According to PBE, the (11-20) surface of SiGe (P-3m1) (5.9 Å film, hydrogen-capped) has a VBM depth below vacuum of 5.1 eV.
At the PBE level, Y2InAlO6 (R3) shows a formation energy per atom of -2.8 eV atom⁻¹.
At the PBEsol level, a film with its surfaces parallel to the (010) planes of Si2 Ti1 (about 10 Å thick, with Ge for the outermost Si) shows a work function of 4.6 eV.
According to PET-OMat-S (machine-learned potential), Au (Im-3m) has an elastic constant C$_{11}$ of 139.2 GPa, an elastic constant C$_{12}$ of 140.6 GPa and an elastic constant C$_{44}$ of 44.52 GPa.
According to optB86b-vdW, ReTe2 (Pa-3) (remark: doubtful) has a density of states within about 0.4 eV of the Fermi energy of 1.007 states/eV per atom.
At the MACE-MPA-0 (machine-learned potential) level, a (110)-oriented cubic Co1 Ge1 Ru1 Zn1 surface (F$\bar{4}$3m, No. 216) (8.2 Å film) shows a surface energy of 1.4 J/m².
At the PET-OMat-S (machine-learned potential) level, a neutral lead vacancy (site 1 of 3) in trigonal C5 Ge1 Pb3 Si3 (P3m1, No. 156) (36-atom cell, from the pure elements) shows an E$_{f}$ of 4.2 eV.
According to PBEsol, silver incorporated on the copper sublattice in hexagonal Cu3 Sn1 (P6$_{3}$/mmc, No. 194) (1 in 18) has a density of states within about 0.4 eV of the Fermi energy of 0.260 states/eV per atom.